DFT results

When Ni$_{3}$Al (space group Fm$\bar{3}$m, no. 225) is calculated with DFT-r2SCAN, the density is 7.66 g/cm³, the energy above competing phases is 73 meV/atom, the cohesive energy is 4.74 eV/atom and the states at Fermi level is 0.62 per eV per atom. Measurements on Ni3Al (L1_2, Pm-3m) find a cohesive energy of 4.62 eV per atom. Measurements on Ni3Al (Pm-3m) find a density of 7.5 g/cm³.

When LiZnGaSe$_{3}$ (space group Cm, no. 8) is calculated with DFT-r2SCAN, the density is 4.54 g/cm³, the energy above competing phases is 17 meV/atom and the cohesive energy is 3.22 eV/atom.

When K$_{2}$BaI$_{4}$ (space group I$\bar{4}$2d, no. 122) is calculated with r2SCAN+rVV10, the density is 4.18 g/cm³, the energy above competing phases is 3 meV/atom and the cohesive energy is 3.27 eV/atom. Measurements on K2BaI4 (I-43d) find a density of 4.12 g/cm³ (Eu2+-doped).

We ran DFT-r2SCAN on Rb3CrS4 (space group P-421c) and found that its density is 2.90 g/cm³ and its cohesive energy is 3.31 eV/atom.

We ran r2SCAN+U on NiTcO$_{3}$ (space group R3, no. 146) and found that its density is 6.50 g/cm³.

We ran DFT-PBE on ZrW8Al (space group R-3m) (no spin) and found that its density is 16.03 g/cm³, its cohesive energy is 7.65 eV/atom and its states at Fermi level is 0.71 per eV per atom.

We ran DFT-r2SCAN on Pb$_{2}$TeO$_{5}$ (space group C2/c, no. 15) and found that its density is 8.70 g/cm³ and its cohesive energy is 4.02 eV/atom. Experimentally, it has a density of 8.806 g/cm³ (ottoite, calculated from X-ray cell).

When Fe$_{3}$V$_{5}$O$_{12}$ (space group P1, no. 1) is calculated with r2SCAN+U, the density is 5.03 g/cm³ and the energy above competing phases is 6 meV/atom.

When Hf6NiSb2 (space group P-62m) is calculated with DFT-r2SCAN, the density is 12.36 g/cm³, the energy above competing phases is -67 meV/atom, the cohesive energy is 5.87 eV/atom and the states at Fermi level is 0.55 per eV per atom.

We ran DFT-r2SCAN on Li$_{3}$CaMnN$_{3}$ (space group R$\bar{3}$, no. 148) and found that its density is 3.04 g/cm³, its energy above competing phases is -28 meV/atom and its cohesive energy is 3.86 eV/atom.

When ScPtAl (space group P6$_{3}$/mmc, no. 194) is calculated with DFT-r2SCAN, the density is 8.62 g/cm³, the energy above competing phases is 71 meV/atom, the cohesive energy is 5.59 eV/atom and the states at Fermi level is 0.39 per eV per atom.

When cerussite (PbCO$_{3}$) is calculated with r2SCAN+rVV10, the density is 6.73 g/cm³ and the cohesive energy is 5.40 eV/atom. As measured, it has a density of 6.58 g/cm³ (cerussite) and a cohesive energy of 2358.3 kJ/mol (standard enthalpy of atomisation at 298 K).